Computed values

PW91 predicts that HgMg3Zn2S4Se2 (Cm) (remark: doubtful: it includes the strain energy of another functional's geometry) has a ΔE_mix vs. Cm HgZn5S4Se2 and Cm HgMg5S4Se2 of 9.386 meV atom⁻¹.